DFT results

| formula | case | functional | remark | areal density of contacts between titanium in the film and oxygen in the electrode [per nm²] | minimum distance between Ti in the film and O in the electrode [angstrom] | mean contact distance between the film's titanium and the electrode's oxygen atoms [angstrom] | areal density of contacts between oxygen in the film and strontium in the electrode [per nm²] | minimum distance between O in the film and Sr in the electrode [angstrom] | mean contact distance between the film's oxygen and the electrode's strontium atoms [angstrom] |
|---|---|---|---|---|---|---|---|---|---|
| P4mm BaTiO₃(001) slab between two SrO-terminated SrRuO₃(001) electrodes held at the same potential | 17 cation planes thick, ending in TiO2, at -0.6% biaxial strain, cubic perovskite SrRuO3 strained to fit the film, abrupt single-domain model, at the interface that the polarization points toward | r2SCAN+rVV10 | not checked against measurements | 6.4 | 1.84 | 1.84 | 25.7 | 2.81 | 2.81 |